Q: What does PBEsol on r2SCAN+rVV10 geometries give for an unsupported 3-cation-layer HfO₂ (1̄11) slab cleaved from the monoclinic P21/c phase (H₂O uptake: 4 per 44 Å² per face) (remark: not checked against measurements; some molecules are loosely bound and turn easily; sensitive to the arrangement of H)?
A: The absolute difference in E_vac between the top and bottom surfaces is 0.03 eV.

Q: What does r2SCAN+rVV10 give for a free-standing (010) film of 6 cation layers cut from polar orthorhombic (Pca21) ZrO2 (polar axis c, with 1 HCl taken up on each face per 27 Å² cell) (remark: not checked against measurements; sensitive to the arrangement of H)?
A: The absolute difference in E_vac between the top and bottom surfaces is 0.00 eV and the change in ionization potential relative to the bare film (from the bulk VBM, averaged over both surfaces) is 0.63 eV.

Task: estimate the LDA on r2SCAN+rVV10 geometries result for an unsupported 8-cation-layer (110) slab cleaved from ferroelectric o-Hf₀.₅Zr₀.₅O₂ (Pca21) (polar direction c, Hf/Zr/Hf/Zr plane sequence, each surface loses 1 O and gains as many NH per 37 Å² cell) (remark: not checked against measurements; sensitive to the arrangement of H).
Answer: absolute difference in E_vac between the top and bottom surfaces 0.01 eV